formula  system  theory  remark  DW migration barrier, defect-free, same wall area [eV]
Mg on the Ti site at the 180° ferroelectric domain wall on the (100) plane in tetragonal BaTiO3  with a and b clamped to SrTiO3, charge -2, defect at (0.5, 0.5, 0.5) of the non-polar parent's cell, one defect per 65 Å² of wall, wall moving held flat  HSE06 on r2SCAN+rVV10 geometries  not checked against measurements; may not be converged with the cell's length  0.435
Al substituting for Zr paired with an O vacancy at the 180° domain wall on (010) in polar orthorhombic (Pca2₁) ZrO2  with the tetragonal pattern reversed and the polar layers in register, which is locally Pbca, charge +1, defect at (0, 0, 0) and (-0.25, -0.25, -0.25) of the non-polar parent's cell, 3-fold O site, one defect per 54 Å² of wall, wall moving with oxygen crossing the cation plane  PBEsol on r2SCAN+rVV10 geometries  not checked against measurements  0.650
N-for-O substitution at the (010)-plane 180° ferroelectric domain wall in o-phase (Pca2_1) HfO2  with the tetragonal pattern kept and the polar layers in register, at +1% biaxial strain across the polar axis, charge -1, defect at (0.25, 0.75, 0.25) of the non-polar parent's cell, 3-fold O site, one defect per 53 Å² of wall, wall moving with oxygen staying in its cation tetrahedron  r2SCAN on r2SCAN+rVV10 geometries  not checked against measurements  0.330
N substituting for O at the 180° domain wall on (21-30) in wurtzite ZnO  an IDB* with a kink every 2½ cells, whose step moves those kinks, charge -1, one defect per 89 Å² of wall  LDA on r2SCAN+rVV10 geometries  not checked against measurements  0.524